According to r2SCAN meta-GGA, Nb3Mo2CrC2N4 (Cm) has a density of states within about 0.4 eV of the Fermi energy of 0.344 states/eV per atom.
At the HSE12s level, Ga-site Sn in Ir$_2$ZnGa intermetallic (Fm$\bar{3}$m, #225) (1 in 8) (remark: doubtful) shows a density of states within about 0.4 eV of the Fermi energy of 0.192 states/eV per atom.
At the r2SCAN+SOC level, P-site Cl in chromium aluminum phosphide (Cr$_6$AlP) (Pm$\bar{3}$, #200) (1 in 4) shows a density of states within about 0.4 eV of the Fermi energy of 0.737 states/eV per atom.
At the r2SCAN+SOC level, Sn-site As in Y$_5$Sn$_3$ intermetallic (P6$_3$/mcm, #193) (1 in 12) shows a density of states within about 0.4 eV of the Fermi energy of 0.598 states/eV per atom.
At the r2SCAN meta-GGA level, a neutral Rh-site vacancy (site 3 of 3) in strontium rhodium palladium antimonide (Sr$_2$Rh$_4$PdSb$_3$) (P$\bar{4}$m2, #115) (30-atom cell) shows a density of states within about 0.4 eV of the Fermi energy of 0.626 states/eV per atom.
At the r2SCAN+SOC level, Pt substituting for Pd (site 1 of 3) in Mg2Pd8Zn (P4/mmm) (1 in 32) shows a density of states within about 0.4 eV of the Fermi energy of 0.679 states/eV per atom.
According to MS2, TiMnFeAl intermetallic (F$\bar{4}$3m, #216) has a density of states within about 0.4 eV of the Fermi energy of 0.838 states/eV per atom, a near-E$_F$ spin polarization of -92.92 % and a maximum local spin moment of 2.617 μ_B.
At the MS-B86bl level, Sn-site Sb in cobalt distannide (I4/mcm, #140) (6.25% Sb) shows a density of states within about 0.4 eV of the Fermi energy of 0.508 states/eV per atom.
At the HSE06 hybrid DFT level, CaIrIn$_4$ intermetallic (Pmma, #51) shows a density of states within about 0.4 eV of the Fermi energy of 0.212 states/eV per atom.
According to r2SCAN meta-GGA, Pt-site Li in L1₂-ordered Pt$_3$Ag (8.33% Li) has a density of states within about 0.4 eV of the Fermi energy of 0.786 states/eV per atom.
At the DFT-LDA level, a neutral Ir-site vacancy in iridium gallium oxide (IrGaO$_4$) (I4$_1$md, #109) (24-atom cell) shows a density of states within about 0.4 eV of the Fermi energy of 0.553 states/eV per atom.
At the r2SCAN meta-GGA level, FeGa$_5$ intermetallic (I4/mcm, #140) shows a density of states within about 0.4 eV of the Fermi energy of 0.390 states/eV per atom, a near-E$_F$ spin polarization of -36.27 % and a maximum local spin moment of 1.797 μ_B.